Simulation summary

HSE06 on r²SCAN geometries predicts that an O atom (bonded to 3 In and 1 Zn; 2.84 Å from the defect) at interstitial H (charge -1; as H on metal; nearest metals Zn at 1.7 Å, In at 1.9 Å, Zn at 2.9 Å, In at 2.9 Å and In at 3.4 Å) in amorphous InGaZnO4 of low density (5.53 g/cm³) (remark: such values missed their lab check; a learned potential made the glass; usually not the lowest form at this charge; the sign means little, as η is near 1) has a quadrupole coupling C_Q of ¹⁷O of 2.14 MHz. rev-vdW-DF2 gives the band of the bend of CH bonded to two C and Hf (mixed with the C-C stretch of CH bonded to two C and Hf; the highest in wavenumber of 6 such; 2 modes per cell) at the reacting site after the step O-H* + HfCp(NMe2)3 → O-Hf(C5H5)(NMe2)2* + HNMe2 on α-cristobalite SiO2(101) with 4.9 single silanols per nm² (1.6 nm² cell) (remark: such values missed their lab check in r2SCAN+rVV10; the product may have lower forms) a harmonic wavenumber (intensity-weighted mean) of 1427 cm-1.